Within transition-state theory on optB88-vdW//r²SCAN+rVV10 (no better than guessing on published processes), the initial uptake of MoCl5 after the inhibitor butanal (100 Pa; a layer with a one-molecule gap in each cell wherever it stays) on bare Mo(110) surface against an AlN(0001) surface with mixed NH2/NH3 termination, three NH2 for every NH3 on the top Al atoms (precursor at 10 Pa) (remark: r2SCAN+rVV10 missed its lab check on sticking probabilities; first steps on ideal surfaces, not a film's selectivity; the limits are for a further step that takes 1 s or no time; this approach missed its lab check on selectivity; uptake on AlN is rough; uptake on Mo(110) is rough) is found to have a lower limit of log10 of the uptake-rate ratio Mo(110)/AlN at 250 °C of 0.0, a lower limit of log10 of the uptake-rate ratio Mo(110)/AlN at 400 °C of -0.7, a lower limit of log10 of the uptake-rate ratio Mo(110)/AlN at 550 °C of -1.8, an upper limit of log10 of the uptake rate on Mo(110) over that on AlN at 250 °C of 2.9, an upper limit of log10 of the uptake rate on Mo(110) over that on AlN at 400 °C of 3.4 and an upper limit of log10 of the uptake rate on Mo(110) over that on AlN at 550 °C of 3.6.